Within DFT-PBEsol, C in an interstitial site at the Σ5 (210)[001] symmetric tilt grain boundary of fcc Cu (boundary area 0.14 nm² per carbon atom, laterally clamped tension normal to the boundary at 0 K, bicrystal with 30 sites, least width 3.6 Å, boundary spacing 12 Å, clean bicrystal length as gauge length, tension counted positive) is found to have a normal stress under 18% tensile strain of 20.9 GPa, a normal stress under 21% tensile strain of 22.0 GPa, a normal stress under 24% tensile strain of 22.8 GPa and a normal stress under 25.5% tensile strain of 23.0 GPa. an ideal fcc Au crystal (minimal cell that admits no slip, under tension along the (111) plane normal at 0 K, no transverse strain or shear, positive stress means tension) was studied in DFT-r2SCAN, where its normal stress under 16.5% tensile strain equals 12.9 GPa, its normal stress under 17.25% tensile strain equals 12.9 GPa, its normal stress under 18% tensile strain equals 12.8 GPa, its normal stress under 21% tensile strain equals 12.0 GPa and its normal stress under 24% tensile strain equals 10.2 GPa.